DFT results

Task: estimate the HSE06 result for Zn4TiGe2SiN8 (P2).
Answer: calculated Eg^dir 4.09 eV

Q: What does r²SCAN give for Cu₂MoTe₄ (I4̄3m)?
A: The volume per atom is 37.9 Å^3/atom.

Q: What does r²SCAN+rVV10 give for KNiGe (P4/nmm)?
A: The enthalpy of formation is -0.16 eV per atom.

Q: What does r²SCAN+rVV10 give for a neutral O vacancy in Ag6BiO8(CO3) (Cc) (O-rich)?
A: The defect formation enthalpy ΔHf is 0.29 eV.

Q: What does r²SCAN give for the (101̄1) surface plane of Ta₄Fe₃ (P6/mmm)?
A: The surface energy γ is 3.00 J m-2.

Task: estimate the r²SCAN+rVV10 result for anti-Ruddlesden–Popper Ca₄Bi₂O.
Answer: magnetization M 0.00 μB per atom

Task: estimate the r²SCAN result for the (110) surface plane of ThCu₄Zn (F4̄3m).
Answer: surface energy γ 1.62 J m-2

Q: What does r²SCAN give for Pr11Bi2V6O28(AsO4)5 (C2)?
A: The volume per atom is 14.9 Å^3/atom.